crystal	symmetry	method	volume [Å³/atom]
gadolinium yttrium hafnium oxide (Gd3YHf3O11)	P1	r²SCAN	14.0
barium yttrium copper oxide (BaYCuO3)	P2_1/m	r²SCAN	17.6
NiCu6Sn	Pmmn	r²SCAN	12.4
Nb4VO12	P1	r²SCAN+U	12.6